With SCAN, we obtain for B6C in R-3m a theoretical E_gap of 0.00 eV.